First-principles data

GGA-PBE gives Co substituting for Mn (site 1 of 2) in Mn4Al11 [P-1] (1 in 8) a substitution energy E_sub of -0.4 eV.